vdW-DF2 predicts that LaLuO2Bi2S4 in Imma (remark: doubtful: it includes the strain energy of another functional's geometry) has a mixing enthalpy with respect to P4/nmm LuOBiS2 and P4/nmm LaOBiS2 of 1.638 meV atom⁻¹.